First-principles data

Calculations on orthorhombic Au1 Sc1 Si1 (space group Pnma, No. 62) with r²SCAN yield a reflectance at 450 nm of 50 %, a reflectance at 550 nm of 51 %, a reflectance at 633 nm of 54 % and a reflectance at 650 nm of 54 %.